Simulation summary

Q: What does HSE06 on r2SCAN geometries give for an O vacancy holding one H (charge 0; as H on metal; the missing O was bonded to 1 In, 1 Ga and 2 Zn; nearest metals Ga at 1.9 Å, Zn at 2.4 Å, Zn at 2.5 Å, In at 2.9 Å and Ga at 3.4 Å) in amorphous InGaZnO4 (cooled at 270 K/ps) (remark: not checked against measurements; a learned potential made the glass; this form is never the stable one in HSE06)?
A: The rms width of the whole ESR spectrum from In, Ga and H hyperfine coupling is 663.7 mT, the root-mean-square width of the entire electron spin resonance spectrum arising from indium, gallium and hydrogen hyperfine interactions (neglecting the nucleus that broadens it most) is 9.2 mT and the spin participation number divided by the number of atoms in the cell (N ≈ 170) is 0.024.